DFT results

a (001)-oriented Ag8Cu surface [P-1, #2] (6.1 Å thick film) was studied in HSE06, where its calculated band gap equals 0.00 eV.